cluster of 3 Sn atoms on the bare GaAs(110) surface, non-reacted adsorption configuration
functional: r2SCAN+rVV10
remark: this method missed its lab check; the flat form isn't level
energy of the heaped or upright form relative to the flat-lying form: 0.95 eV

a 4-atom Pd cluster on monolayer MoTe2, unreacted with the surface
functional: rev-vdW-DF2
remark: the same calculation in r2SCAN+rVV10 missed its lab check; rests on an intact structure that is metastable against reacting with the surface
energy of the heaped or upright form relative to the flat-lying form: -0.08 eV

4-atom magnesium cluster on the (111) surface of silver, non-reacted adsorption configuration
functional: DFT-PBEsol
remark: the same calculation in r2SCAN+rVV10 missed its lab check
energy of the heaped or upright form relative to the flat-lying form: 0.79 eV

4-atom Sn cluster on β-Si3N4(10-10) with 4.5 NH2 and 4.5 NH per nm², non-reacted adsorption configuration
functional: rev-vdW-DF2
remark: the same calculation in r2SCAN+rVV10 missed its lab check; may include a change of the surface itself; the flat form isn't level
energy of the heaped or upright form relative to the flat-lying form: -0.16 eV

a 5-atom Au cluster on TiN(111), with a full layer of F in the places of the next N, unreacted with the surface
functional: DFT-PBEsol
remark: the same calculation in r2SCAN+rVV10 missed its lab check; a larger cell may hold a lower, longer shape; the heaped form may be barely stable, or a saddle; an idealized termination
energy of the heaped or upright form relative to the flat-lying form: 0.05 eV

Nb_3/ZnO(10-10) (wurtzite, bare surface), non-reacted adsorption configuration
functional: r2SCAN+rVV10
remark: this method missed its lab check; rests on an intact structure that is metastable against reacting with the surface; the flat form isn't level
energy of the heaped or upright form relative to the flat-lying form: 1.08 eV

a 4-atom Ta cluster on α-cristobalite SiO2(101) with 2.4 OSiMe3 and 2.4 OH per nm², unreacted with the surface
functional: HSE06+D3(BJ)//r2SCAN+rVV10
remark: the same calculation in r2SCAN+rVV10 missed its lab check; may include a change of the surface itself; an atom lies within the surface; the two forms lie at unlike depths, so it's no preference of shape; rests on an intact structure that is metastable against reacting with the surface; the flat form isn't level
energy of the heaped or upright form relative to the flat-lying form: -0.21 eV

cluster of 3 Sb atoms on the bare InP(110) surface, non-reacted adsorption configuration
functional: r2SCAN+rVV10
remark: this method missed its lab check
energy of the heaped or upright form relative to the flat-lying form: 0.68 eV

adsorbed iron cluster of 6 atoms on single-layer WS2, non-reacted adsorption configuration
functional: DFT-PBEsol
remark: the same calculation in r2SCAN+rVV10 missed its lab check; the flat form isn't level
energy of the heaped or upright form relative to the flat-lying form: -2.01 eV

cluster of 5 Mn atoms on the bare RuO2(110) surface, non-reacted adsorption configuration
functional: r2SCAN+rVV10
remark: this method missed its lab check; rests on an intact structure that is metastable against reacting with the surface; the slab's magnetism may be an artefact
energy of the heaped or upright form relative to the flat-lying form: 1.34 eV

5-atom W cluster on bare hexagonal La2O3(0001), non-reacted adsorption configuration
functional: DFT-PBEsol
remark: the same calculation in r2SCAN+rVV10 missed its lab check; the flat form isn't level
energy of the heaped or upright form relative to the flat-lying form: -0.47 eV

Zn_6 on ML 1T-SnS2, non-reacted adsorption configuration
functional: HSE06+D3(BJ)//r2SCAN+rVV10
remark: the same calculation in r2SCAN+rVV10 missed its lab check; the flat form isn't level
energy of the heaped or upright form relative to the flat-lying form: 0.19 eV

Ir_4/α-Al2O3(0001) (fluorinated surface, 15.3 bridging F nm⁻²), non-reacted adsorption configuration
functional: HSE06+D3(BJ)//r2SCAN+rVV10
remark: the same calculation in r2SCAN+rVV10 missed its lab check
energy of the heaped or upright form relative to the flat-lying form: 0.03 eV

a 6-atom In cluster on W(110), with half a layer of O in threefold hollows (2×1), unreacted with the surface
functional: r2SCAN+rVV10
remark: this method missed its lab check; a larger cell may hold a lower, longer shape; the flat form isn't level
energy of the heaped or upright form relative to the flat-lying form: 0.34 eV

cluster of 4 Ta atoms on the bare RuAl(110) surface, non-reacted adsorption configuration
functional: DFT-PBEsol
remark: the same calculation in r2SCAN+rVV10 missed its lab check
energy of the heaped or upright form relative to the flat-lying form: 2.05 eV

Nb_2 on ML 1T-HfS2, non-reacted adsorption configuration
functional: HSE06+D3(BJ)//r2SCAN+rVV10
remark: the same calculation in r2SCAN+rVV10 missed its lab check; the program warned about an electronic state
energy of the heaped or upright form relative to the flat-lying form: 2.65 eV